Calculated properties

gaseous ScCl3(OMe2), name: trichloro(dimethyl ether)scandium by ωB97M-V//ωB97X-D3(BJ) -> Sc 3d character of the excess-electron orbital in the relaxed anion 61 %, Sc 4s character of the excess-electron orbital in the relaxed anion 14 %, fraction of the relaxed anion's excess-electron orbital outside the occupied free-atom shells 22 %, rms radius of the anion orbital holding the extra electron after geometry relaxation 1.5 angstrom